We ran WC on NbRuPdCu (No. 47) (constrained to the NbRuNiCu lattice) and found that its N(E) within ~0.2 eV of EF is 0.266 states/eV per atom and its average band velocity magnitude at EF is 4.630 10⁵ m/s.